Simulation summary

3C-SiC, P_C defect, defect charge of +1 | PBEsol (partly with r2SCAN force constants) + T-matrix (remark: not checked against measurements; the defect's scattering is probably a little low; a weak resonance can come from the cell's size) | resonant phonon-scattering frequency: 6.8 THz
cluster of 6 Pt atoms on Co(0001), putative global minimum, unreacted with the surface | r2SCAN+rVV10 (remark: this method missed its lab check; a larger cell may hold a lower, longer shape; a cluster changed between flat and heaped in this method) | binding energy per atom against isolated adatoms (positive if bound): 0.54 eV | energy to detach one atom as an isolated adatom: 1.05 eV | energy per atom relative to the bulk metal: 0.19 eV | binding energy per atom against free atoms (positive if bound): 5.92 eV | energy to split into adsorbed clusters of 4 and 2 atoms: 1.39 eV | energy to split into adsorbed clusters of 3 and 3 atoms: 1.13 eV
MgO [Fm-3m], interstitial Zn, charge +2, no free-carrier scattering, 1e20 defects/cm³ | HSE06 (partly with r2SCAN force constants) + T-matrix and Boltzmann transport (remark: the same calculation in r2SCAN missed its lab check on dopants that give free carriers; the defect's scattering is probably a little low) | lattice thermal conductivity at 300 K (free paths limited by boundaries to 20 nm): 13.8 W/(m K) | lattice thermal conductivity at 300 K (free paths limited by boundaries to 100 nm): 19.7 W/(m K) | lattice thermal conductivity at 300 K (free paths limited by boundaries to 1000 nm): 24.7 W/(m K)
electron-impact fragmentation of SiBr2I2 gas into the cation SiBrI2⁺ and the atomic anion Br⁻ | r2SCAN-D4//ωB97X-D3(BJ) (remark: not checked against measurements) | thermochemical threshold energy at 0 K: 7.62 eV